DFT results

[transition-state theory on r2SCAN+rVV10] amorphous MoO3, OH coverage 4.1 nm⁻² (native MoOx model), reaction MoCl5 → MoCl4* + Cl* at a full inhibitor layer of bis(dimethylamino)dimethylsilane (bound by SiMe2(NMe2)2 + H* → SiC4H12N* + C2H7N; 2.0 per nm²), less one molecule per cell,, in-plane cell area 1.46 nm², pressure of the gas 10 Pa (remark: not checked against measurements; one patch of a glass that a learned potential made; the reference layer relaxed to a lower form; the top may be a constrained point on the way into the layer; with estimated vibrations): log10 of the frequency factor for reaction of the adsorbed molecule in s⁻¹ at 400 °C = 13.2, decadic logarithm of the rate coefficient in s⁻¹ for reaction out of the adsorbed state at 400 °C = 6.2
[ωB97M-V//r2SCAN+rVV10] amorphous HfO2 film surface with an areal OH density of 6.7/nm², reaction Si3H8 → SiH2(SiH3)* + SiH3*, surface cell area 1.19 nm² (remark: not checked against measurements; one patch of a glass that a learned potential made; other bonds change too): adsorbed-product state energy with respect to the isolated reactants = -0.60 eV
[RPBE//r2SCAN+rVV10] bare W(110) surface, reaction C3H9Si* → CH3* + C2H6Si* at a full inhibitor layer of chlorotrimethylsilane (bound by SiMe3Cl → SiC3H9* + Cl*; 2.0 per nm²), surface cell area 1.48 nm² (remark: r2SCAN+rVV10 missed its lab check on layers' densities and losses): activation barrier = 0.71 eV
[transition-state theory on HSE06-D3(BJ)//r2SCAN+rVV10] H-passivated Si(110) with a single H bonded to every outermost Si atom, Ge2H6 adsorbed, surface cell area 1.25 nm² (remark: not checked against measurements): log10(k_des/s⁻¹) for molecular desorption at 150 °C = 12.2, log10(k_des/s⁻¹) for molecular desorption at 250 °C = 12.8
[transition-state theory on r2SCAN+rVV10 (no better than guessing on published processes)] dimerized Si(100) (2×1) with one Si-H bond on every dimer atom vs. a-SiO2 with [OH] = 4.1 nm⁻², initial uptake of bis(acetylacetonato)dicarbonylruthenium with no inhibitor, precursor partial pressure 10 Pa (remark: this method missed its lab check on sticking probabilities; first steps on ideal surfaces, not a film's selectivity; one patch of a glass that a learned potential made; the slab has a lower form; this approach missed its lab check on selectivity; uptake on H-terminated Si may be too low; uptake on SiO2 is rough): common logarithm of the H-terminated Si to SiO2 uptake-rate ratio at T = 250 °C = -3.7, common logarithm of the H-terminated Si to SiO2 uptake-rate ratio at T = 350 °C = -3.7
[transition-state theory on optB88-vdW//r2SCAN+rVV10] bare Pt(111), reaction MoO2(acac)2 → C10H13MoO6* + H* (by C-H scission; MoO2(acac)2 = bis(acetylacetonato)dioxomolybdenum), 1.67 nm² cell, gas at 10 Pa (remark: r2SCAN+rVV10 missed its lab check on sticking probabilities; its electronic state is in doubt): Arrhenius activation energy for reaction from the adsorbed state (250 °C) = 0.64 eV, decadic logarithm of the rate coefficient in s⁻¹ for reaction out of the adsorbed state at 250 °C = 9.2, log10 kr (reverse reaction, kr in s⁻¹) at 250 °C = 3.0, base-10 logarithm of the reactive sticking coefficient, 250 °C = 0.0
[transition-state theory on ωB97M-V//r2SCAN+rVV10] bare a-Al2O3, reaction Ru(tmm)(CO)3 → Ru(tmm)(CO)2* + CO (Ru(tmm)(CO)3 = tricarbonyl(trimethylenemethane)ruthenium) at a full inhibitor layer of aniline (bound by aniline → C6H6N* + H*; 2.7 per nm²), less one molecule per cell,, in-plane cell area 1.11 nm², pressure of the gas 10 Pa (remark: not checked against measurements; an unconfirmed saddle; one patch of a glass that a learned potential made; with estimated vibrations): Arrhenius activation energy for reaction from the adsorbed state (250 °C) = 1.81 eV, decadic logarithm of the rate coefficient in s⁻¹ for reaction out of the adsorbed state at 250 °C = -3.3, log10 kr (reverse reaction, kr in s⁻¹) at 250 °C = 10.7, base-10 logarithm of the reactive sticking coefficient, 250 °C = -12.2
[transition-state theory on HSE06-D3(BJ)//r2SCAN+rVV10] β-Si3N4(0001) with 6.0 OH and 6.0 NH per nm², carrying the product of O-H* + Mo(NtBu)2(NMe2)2 → O-Mo(NtBu)2(NMe2)* + HNMe2, reaction Mo(NtBu)2(NMe2)* + H2 → MoH(NtBu)(NHtBu)(NMe2)*, in-plane cell area 1.50 nm², pressure of the gas 10 Pa (remark: not checked against measurements; a lower path may exist; the precursor's own reaction is doubtful; the slab has a lower form; with estimated vibrations): decadic logarithm of the rate coefficient in s⁻¹ for reaction out of the adsorbed state at 250 °C = -4.7
[RPBE//r2SCAN+rVV10] bare Co(0001), reaction Si(nPr)(OMe)3 → C6H15O3Si* + H* (by C-H scission; Si(nPr)(OMe)3 = trimethoxy(propyl)silane), 1.47 nm² cell (remark: r2SCAN+rVV10 missed its lab check on barriers): activation barrier relative to the adsorbed state = 1.16 eV, apparent activation energy relative to the separated reactants = 1.82 eV
[transition-state theory on r2SCAN+rVV10] pristine TiN(100), reaction [C3H4F3S]* + Ru(tmm)(CO)3 → [C3H4F3S]Ru(tmm)(CO)2* + CO (Ru(tmm)(CO)3 = tricarbonyl(trimethylenemethane)ruthenium) at a full inhibitor layer of CF3C2H4SH (bound by CF3C2H4SH → C3H4SF3* + ½ H2; 5.6 per nm²), less one molecule per cell,, in-plane cell area 1.78 nm², pressure of the gas 10 Pa (remark: not checked against measurements; from a constrained structure, not a true saddle; its electronic state is in doubt; the final products' energy is unknown; with estimated vibrations): log10 of net reaction events per site per second at 150 °C, disregarding competing reactions = -49.9, log10 of net reaction events per site per second at 250 °C, disregarding competing reactions = -40.8, log10 of net reaction events per site per second at 350 °C, disregarding competing reactions = -34.6
[transition-state theory on r2SCAN+rVV10] bare Ru(0001) surface, reaction C3H8ClSi* → CH2* + C2H6ClSi* at a full inhibitor layer of chlorotrimethylsilane (bound by SiMe3Cl → SiC3H8Cl* + ½ H2; 2.5 per nm²), surface cell area 1.57 nm² (remark: this method missed its lab check on layers' densities and losses; some of the layer's molecules broke further as it was packed; with estimated vibrations): activation energy of the forward reaction from the local Arrhenius slope at 250 °C = 0.02 eV, base-10 logarithm of the forward frequency factor in s⁻¹ at 250 °C = 12.3, base-10 logarithm of the forward rate constant in s⁻¹ at 250 °C = 12.1, log10 of the gross forward rate per site in s⁻¹ at 250 °C, not corrected for the reverse reaction = 12.1
[rev-vdW-DF2//r2SCAN+rVV10] bare Cu(111) surface, RuO4 adsorbed on a full inhibitor layer of thiophene (bound by thiophene → C4H3S* + ½ H2; 4.7 per nm²), less one molecule per cell,, surface cell area 1.48 nm² (remark: not checked against measurements): adsorption energy for molecular (undissociated) adsorption, negative if favourable = -2.60 eV
[transition-state theory on r2SCAN+rVV10] Mo(110)-(2×1)-O (0.5 ML, threefold hollow sites), tetrakis(dimethylamido)hafnium adsorbed on a full inhibitor layer of (dimethylamino)trimethylsilane (bound by SiMe3(NMe2) → SiC3H9* + C2H6N*; 1.1 per nm²), less one molecule per cell,, surface cell area 1.82 nm² (remark: not checked against measurements; with estimated vibrations): Arrhenius activation energy Ea,des for desorption of the intact molecule, T = 250 °C = 3.12 eV, log10 of the pre-exponential factor for molecular desorption in s⁻¹ at 250 °C = 24.4, log10(k_des/s⁻¹) for molecular desorption at 150 °C = -12.8, log10(k_des/s⁻¹) for molecular desorption at 250 °C = -5.7, log10(k_des/s⁻¹) for molecular desorption at 350 °C = -0.9
[transition-state theory on rev-vdW-DF2//r2SCAN+rVV10] bare c-TaN(100) (distorted), reaction Mo(C6H6)2 → C12H11Mo* + H* (by C-H scission, on the surface's metal atoms), in-plane cell area 1.54 nm², pressure of the gas 10 Pa (remark: this method missed its lab check on sticking probabilities; a lower, reacted state exists; a structure isn't fully relaxed; its electronic state is in doubt; the ideal slab's distortion is peculiar to this cell; the saddle may be that of another motion; with estimated vibrations): decadic logarithm of the rate coefficient in s⁻¹ for reaction out of the adsorbed state at 250 °C = -4.4
[ωB97M-V//r2SCAN+rVV10] amorphous SiO2 with 4.1 OH per nm², reaction [C8H18O3P]* + Ru(tmm)(CO)3 → [C8H18O3P]Ru(tmm)(CO)2* + CO (Ru(tmm)(CO)3 = tricarbonyl(trimethylenemethane)ruthenium) at a full inhibitor layer of octylphosphonic acid (bound by OctPO3H2 + OH* → PC8H18O3* + H2O; 4.1 per nm²), less one molecule per cell,, 1.45 nm² cell (remark: not checked against measurements; one patch of a glass that a learned potential made; the reference layer relaxed to a lower form; the slab has a lower form): adsorbed-product state energy with respect to the isolated reactants = 1.25 eV
[transition-state theory on HSE06-D3(BJ)//r2SCAN+rVV10] wurtzite CoO(0001) with 5.7 bridging OH per nm² (a model of cobalt's native oxide), carrying the product of Ru(tmm)(CO)3 → C7H5O3Ru* + H* (by C-H scission, and then H2O leaves to the gas, taking the surface's OH with it), H2 adsorbed, in-plane cell area 1.40 nm², pressure of the gas 10 Pa (remark: not checked against measurements; the precursor's own reaction is doubtful): log10 of the equilibrium fractional coverage by the intact molecule at 250 °C, ignoring reactions = -7.2